At the r2SCAN level, YAsS2 (space group Cm) shows a formation energy from the elements of -1.48 eV atom⁻¹. According to PBEsol, In2Si2S3O3 (space group P1) (under uniaxial strain of +1% in the [001] direction) has a lowest optical phonon frequency at Γ (imaginary shown as negative) of 58.77 cm-1.